Simulation summary

Formula & Space group & Case & Method & Remark & Calculated band gap [eV] \\
\hline
HITeZr & R3m, #160 & ultrathin sheet, 4 layers & HISS & - & 0.00 \\
(001) Ga5MnSc6 surface & Immm, #71 & 20.8 Å film & HISS & - & 0.00 \\
Hf2S3Se & P-3m1 & sheet, 2 layers & HSEsol & - & 1.52 \\
(010) AsGa3In2P4 surface & Cm, #8 & 4.0 Å film & HISS+SOC & - & 2.71 \\
CoPSe & Pbca & (001) surface, 16.6 Å film & HSE12 & - & 1.48 \\
(001) O4SrTe surface & Pbcn, #60 & 7.6 Å film & r2SCAN+D3(BJ)-ATM & - & 2.75 \\
Fe2CoNi2 & R-3m & - & DFT-PBEsol & - & 0.00 \\
Li2CaBr4 & C2/m & (110) surface, 16.2 Å film & HISS & - & 6.16 \\
FeTe4Y5 & I4/m, #87 & - & DFT-HSE06 & - & 0.00 \\
(100) FeNi4Pt4 surface & I4/mmm, #139 & 7.8 Å film & DFT-PBEsol & - & 0.00 \\
Cd3SeTe4Zn2 & Cm, #8 & - & TASK & - & 1.79 \\
Zr4N3 & I4/mmm & (100) surface, 4.5 Å film & DFT-HSE06 & - & 0.00 \\
(001) rock salt NTh surface & Fm-3m, #225 & 15.4 Å film & HISS & - & 0.00 \\
(110) Mg3SnZn2 surface & P4/mmm, #123 & 7.0 Å film & r2SCAN+SOC & - & 0.00 \\
(100) Al3As5B2 surface & I-4m2, #119 & 5.6 Å film & DFT-HSE06 & - & 0.00 \\
S2SeTe3Zn6 & Cm, #8 & - & revPBE0 & - & 2.56 \\
Lu5Ir2 & C2/c & (001) surface, 10.4 Å film & HISS & - & 0.00 \\
TiNb2Ru3 & P4/mmm & - & WC & - & 0.00 \\
ordered MoS1.5Te0.5 & P2/m, #10 & ultrathin sheet, 3 layers & HSE06+D3 & - & 1.23 \\
(110) Au5InY4 surface & P4/mmm, #123 & 5.0 Å film & HSE03 & - & 0.00 \\
Mg2SeI2 & P-3m1 & sheet, 3 layers & DFT-r2SCAN & - & 3.13 \\
InSe2 & C2/m & sheet, 3 layers & HSE06+D3 & - & 1.09 \\
Nb2Pd & Fmmm & (100) surface, 9.0 Å film & vdW-DF2 & - & 0.00 \\
Hf2SnTe8Ti & P2/m, #10 & - & HSEsol & - & 0.00 \\
(11-20) AcKSeTe surface & R3m, #160 & 4.6 Å film & DFT-HSE06 & - & 3.16 \\
FeScZr2 & Pnma, #62 & - & DFT-PBEsol & - & 0.00 \\
IrPTe & Pca21 & (010) surface, 18.2 Å film & DFT-r2SCAN & - & 0.84 \\
CdGe2Mn3 & P6/mmm, #191 & - & PBEsol+DMFT & - & 0.00 \\
(100) HfNbTa surface & I4mm, #107 & 6.7 Å film & DFT-PBEsol & - & 0.00 \\
Hf6In2N & P-3m1 & (0001) surface, 15.3 Å film & DFT (LDA) & - & 0.00 \\
(010) La3O6Sc surface & Amm2, #38 & 14.0 Å film & HSE12s+SOC & doubtful: the cell's symmetry or starting geometry may have kept it from a lower structure & 3.89 \\
(111) CIn2Ni6 surface & Fm-3m, #225 & 4.3 Å film & PBEsol+DMFT & - & 0.00 \\